Simulation summary

r2SCAN+rVV10 run on vacuum-separated HfO2 (101) slab containing 5 cation planes and constructed from the tetragonal structure (space group P42/nmc), 3.6 x 3.6 x 5.2 Å reference cell for hkl, uncovered surfaces (remark: not checked against measurements; it may have no barrier to the lower form; only metastable) finished: surface stress along the cell's 7.13 Å edge (positive if tensile) = 6.13 N/m, surface stress perpendicular to the cell's 7.13 Å edge (positive if tensile) = 5.30 N/m, magnitude of the shear surface stress along the cell's 7.13 Å edge = 0.01 N/m